Simulation summary

We ran r²SCAN on C on Si's site next to interstitial O in α-quartz SiO2 (space group P3221) (charge 0) and found that its Bader charge of O (one atom 3.0 Å from the defect's centre) is -1.61 e, its Bader charge of Si (one atom 3.2 Å from the defect's centre) is 3.23 e, its Bader charge of Si (one atom 3.3 Å from the defect's centre) is 3.23 e, its Bader charge of O (one atom 3.3 Å from the defect's centre) is -1.61 e, its Bader charge of O (mean over 2 atoms 3.4 Å from the defect's centre) is -1.62 e and its Bader charge of O (one atom 3.7 Å from the defect's centre) is -1.61 e.
We ran r²SCAN on r²SCAN+rVV10 geometries on an O atom (in C8H10O2Ru; bonded to C, and to 2 Mo of the surface; one of 2 alike) of the adsorbed product of the step Ru(dmbd)(CO)3 → Ru(dmbd)(CO)2* + CO* (dmbd = 2,3-dimethylbutadiene) on clean Mo(110) (at a coverage of 0.89/nm²) (remark: the product may have lower forms) and found that its Bader charge of O (ground state) is -1.17 e, its Bader charge of O (with the core hole, counting its charge) is -0.77 e, its adsorbate's gain of Bader electrons with the core hole (which overstates the charge transfer) is 0.80 and its range of the initial-state O 1s shifts over the like atoms (highest less lowest) is 0.06 eV.
We ran r²SCAN on r²SCAN+rVV10 geometries on a surface O atom (bonded to H and Zn, and to Hf of the adsorbate; donating an H bond to O; 0.5 Å above the adsorbate-free surface's top heavy atom) beside the adsorbed product of the step O-H* + Hf(NMe2)4 → O-Hf(NMe2)3* + HNMe2 on hydroxylated wurtzite ZnO(0001), with 5.6 bridging OH per nm² (coverage 0.92 per nm²) (remark: the slab has an unscreened polarization field; the product may have lower forms) and found that its Bader charge of O (ground state) is -1.36 e and its Bader charge of O (with the core hole, counting its charge) is -0.85 e.
We ran r²SCAN on the complex formed by the N interstitial and Sn on the Hf site (N_i–Sn_Hf) in monoclinic hafnium oxide (charge state +3) and found that its Bader charge of O (one atom 3.3 Å from the defect's centre) is -1.33 e, its Bader charge of Hf (one atom 3.3 Å from the defect's centre) is 2.67 e, its Bader charge of O (one atom 3.4 Å from the defect's centre) is -1.32 e, its Bader charge of Hf (one atom 3.5 Å from the defect's centre) is 2.67 e, its Bader charge of Hf (mean over 2 atoms 3.6 Å from the defect's centre) is 2.65 e and its Bader charge of O (one atom 3.7 Å from the defect's centre) is -1.28 e.